cesium zinc cobalt oxide Cs2ZnCoO4 in Cmc21 / r2SCAN meta-GGA / ΔEf: -1.47 eV/atom
Ca2DyPt7P3 in I-4m2 / r2SCAN meta-GGA / ΔEf: -1.15 eV/atom
V6PtSi in Pm-3 / r2SCAN meta-GGA / ΔEf: -0.48 eV/atom
Li2CdSiS4 in Pna21 / HSEsol / ΔEf: -1.09 eV/atom